AlMe3 adsorbed on bare α-Al2O3(0001), non-dissociative adsorption, θ = 0.73 nm⁻² | r2SCAN+rVV10 (remark: not checked against measurements; counts from the monomer, though the vapour can be largely dimers; at best metastable, as a reacted form is lower in r2SCAN+rVV10) | E_ads (negative for stable adsorption): -3.96 eV
CO adsorbed on amorphous SiO2 with 2.1 OSiMe3 and 2.1 OH per nm², coverage 0.69 per nm², intact | RPBE-D3//r2SCAN+rVV10 (remark: not checked against measurements; one small patch, and a learned potential made the glass; the surface is metastable, as it has a lower form; at best metastable, as a reacted form is lower in r2SCAN+rVV10) | E_ads (negative for stable adsorption): -0.17 eV
Mo(CO)6 at the mono-H-terminated Si(111) surface, one H per topmost Si, non-dissociative adsorption, θ = 0.87 nm⁻² | ωB97M-V//r2SCAN+rVV10 (remark: not checked against measurements) | E_ads (negative for stable adsorption): -0.35 eV
Ni(dmap)2 adsorbed on Ni-terminated δ-Ni2Si(100) (axes b < a < c), dmap: 1-dimethylamino-2-propoxide | r2SCAN+rVV10//rev-vdW-DF2 (remark: the same calculation in rev-vdW-DF2 missed its lab check) | adsorption energy (negative values indicate binding): -3.05 eV | formation energy relative to Ni(s), CH4(g), H2O(g), NH3(g) and H2(g): 7.78 eV
pyridine adsorbed on fluorinated monoclinic HfO2(001), with 7.6 bridging F per nm², coverage 0.95 per nm², intact | HSE06-D3//r2SCAN+rVV10 (remark: not checked against measurements; one of several forms of this termination; the surface is metastable, as it has a lower form) | E_ads (negative for stable adsorption): -1.60 eV
cyclo[CH2CH2CH2CH2CHCH] adsorbed on Mo(111) | rev-vdW-DF2 (remark: this method missed its lab check) | adsorption energy (negative values indicate binding): -1.61 eV | E_f (vs. CH4(g), H2(g)): 3.62 eV
Hf(NMe2)4 adsorbed on bare anatase TiO2(101), coverage 0.52 per nm², intact | RPA+rSE@PBEsol//r2SCAN+rVV10 (remark: not checked against measurements; partly dissociated, with a bond stretched by over 18%) | E_ads (negative for stable adsorption): -4.48 eV
(110)-oriented CoAl with Al(N(CH3)2)2F adsorbed on its Al/Co-terminated surface | rev-vdW-DF2 (remark: this method missed its lab check) | adsorption energy (negative values indicate binding): -2.59 eV | formation energy relative to Al(s), CH4(g), NH3(g), HF(g) and H2(g): -0.62 eV
AlMe2Cl adsorbed on fluorinated bixbyite Y2O3(111), with 9.3 F per nm², non-dissociative adsorption, θ = 0.52 nm⁻² | ωB97M-V//r2SCAN+rVV10 (remark: not checked against measurements; one of several forms of this termination; counts from the monomer, though the vapour can be largely dimers) | E_ads (negative for stable adsorption): -2.69 eV
Co(CO)3(NO) adsorbed on hydroxylated monoclinic ZrO2(-111), with 4.5 bridging OH per nm², coverage 0.75 per nm², intact | r2SCAN+rVV10 (remark: not checked against measurements) | E_ads (negative for stable adsorption): -0.64 eV
SiH3N(C(CH3)(NCH3))(CH3) adsorbate on Co–Si-terminated CoSi(100) | rev-vdW-DF2 (remark: this method missed its lab check; some starts fell apart, so it may be short-lived) | adsorption energy (negative values indicate binding): -2.73 eV | E_f (vs. CH4(g), NH3(g), SiH4(g), H2(g)): 1.54 eV
adsorbed cyclic C(CH2)CHCHCHCH on the Al3Sc(111) surface exposing both Al and Sc | optB88-vdW//rev-vdW-DF2 (remark: the same calculation in rev-vdW-DF2 missed its lab check) | adsorption energy (negative values indicate binding): -2.45 eV | E_f (vs. CH4(g), H2(g)): 5.32 eV
surface-bound Cl atom on Si-terminated NbSi2(10-12) | rev-vdW-DF2 (remark: this method missed its lab check) | adsorption energy (negative values indicate binding): -3.73 eV | E_f (vs. HCl(g), H2(g)): -1.45 eV
HfBr4 on O-precovered Ru(0001) (quarter monolayer, hcp hollows, 2×2 periodicity), non-dissociative adsorption, θ = 0.99 nm⁻² | r2SCAN+rVV10 (remark: not checked against measurements; partly dissociated, with a bond stretched by over 18%; a bond of the surface opens) | E_ads (negative for stable adsorption): -3.42 eV
H2S adsorbed on bare Co(0001), coverage 1.19 per nm², intact | vdW-DF2 (remark: the same calculation in r2SCAN+rVV10 missed its lab check; at best metastable, as a reacted form is lower in r2SCAN+rVV10) | E_ads (negative for stable adsorption): -0.39 eV
butanal adsorbed on amorphous Si3N4 with 4.3 NH2 and 4.3 NH per nm², non-dissociative adsorption, θ = 0.86 nm⁻² | RPBE-D3//r2SCAN+rVV10 (remark: not checked against measurements; one small patch, and a learned potential made the glass; the surface is metastable, as it has a lower form; at best metastable, as a reacted form is lower in r2SCAN+rVV10) | E_ads (negative for stable adsorption): -0.47 eV